Hg3 S4 Sn1 (Pmm2, no. 25) / HSE06 / theoretical band gap: 1.0 eV
ScGaO3 (R-3c) / r2SCAN / formation energy: -2.8 eV per atom